Calculated properties

At the HSE06 level, a N antisite on the Ga site (N_Ga) in α-gallium mononitride (charge -2, spin 1, about C1 symmetry, nucleus: Ga with 4 N at 1.91 to 1.93 Å, 2.69 Å from the atom with the most spin) (remark: the state is in doubt; the ground state is unsure; the isotropic part lacks core polarization) shows an isotropic ⁶⁹Ga hyperfine coupling a of 146 MHz and an axial ⁶⁹Ga hyperfine coupling b (A∥ = a + 2b) of 11.7 MHz.